{"compound": "aq. HO2⁻ oxidation of In(OH)2(H2O)-PH2 (In-P bond, cluster model for InP)", "system": "3 additional explicit water molecules, 1 M etchant, stepwise oxidation", "method": "ωB97M-V/SMD//B3LYP-D4", "remark": "this method missed its lab check; includes the metal's uptake of water; the metal may hold too few waters", "ΔG(isolated reactants → TS3) at 25 °C with In-P bond breaking and H transfer in TS3 [kJ mol⁻¹]": -314.3}
{"compound": "amorphous Ga-Zn oxide (Ga:Zn = 1:5)", "system": "O atom (bonded to 1 Ga and 2 Zn at 1.88 to 1.95 Å), defect-free, quenched sample 5", "method": "r2SCAN", "remark": "such values missed their lab check; a learned potential made the glass", "oxygen-17 quadrupolar coupling C_Q [MHz]": 4.63, "EFG asymmetry parameter η": 0.60}
{"compound": "gas-phase ion-pair formation e⁻ + Zr(NMe2) → Zr⁻ + NMe2⁺ (rearranged) + e⁻", "method": "PBE0-D3(BJ)//ωB97X-D3(BJ)", "remark": "not checked against measurements; a ground state's spin is unsure; an atom's spin-orbit lowering may be too small", "thermodynamic threshold (T = 0 K) [eV]": 8.79}
{"compound": "amorphous In-Ga-Zn oxide (In:Ga:Zn = 5:1:6)", "system": "In atom (bonded to 5 O; 2.49 Å from the defect) at an O vacancy holding one H (charge +1; as H on metal; the missing O was bonded to 2 In and 1 Ga; nearest metals Ga at 1.8 Å, In at 2.5 Å, In at 2.5 Å, Zn at 3.2 Å and In at 3.6 Å)", "method": "LAK on r²SCAN geometries", "remark": "such values missed their lab check, which had only other elements; a learned potential made the glass", "¹¹⁵In C_Q [MHz]": -271}